Computed values

According to r2SCAN+rVV10, an M-phase (P21/c) ZrO$_2$ ($\bar{1}$11) film with 6 layers of metal ions and vacuum on both sides (with 2 H2O taken up on each face per 44 Å² cell) (remark: not checked against measurements; sensitive to the arrangement of H; the k-mesh can miss a band edge) has an E$_{vac}$ − E$_{VBM}$ averaged over both surfaces of 6.61 eV, a depth of the conduction band minimum below the vacuum level, averaged over both faces of 2.42 eV and a calculated energy gap (counting any surface states) of 4.20 eV.
At the one-shot HSE06 on r2SCAN+rVV10 orbitals and geometries level, a free-standing (001) film of 5 cation layers cut from monoclinic (P21/c) HfO2 (bare) (remark: not checked against measurements; the k-mesh can miss a band edge) shows an E$_{vac}$ − E$_{VBM}$ averaged over both surfaces of 8.16 eV, a depth of the conduction band minimum below the vacuum level, averaged over both faces of 2.77 eV and a calculated energy gap (counting any surface states) of 5.39 eV.
At the one-shot HSE06 on r2SCAN+rVV10 orbitals and geometries level, a freestanding Hf$_{0.5}$Zr$_{0.5}$O$_2$ membrane with (001) faces and 6 cation layers, derived from the tetragonal P42/nmc polymorph (indexed on a 3.6 × 3.6 × 5.2 Å cell, Hf and Zr in alternate planes, with 1 HF taken up on each face per 26 Å² cell) (remark: not checked against measurements; the film left that phase as it relaxed, and what it became depends on the search; sensitive to the arrangement of H; the k-mesh can miss a band edge) shows an E$_{vac}$ − E$_{VBM}$ averaged over both surfaces of 8.76 eV, a depth of the conduction band minimum below the vacuum level, averaged over both faces of 2.93 eV and a calculated energy gap (counting any surface states) of 5.84 eV.
According to r2SCAN+rVV10, the 6-cation-layer brookite TiO$_2$(100) slab in vacuum (indexed on a 9.2 × 5.4 × 5.1 Å cell, bare) (remark: the same calculation in HSE06 missed its lab check; the k-mesh can miss a band edge) has an IP (bulk VBM, average of both sides) of 8.01 eV.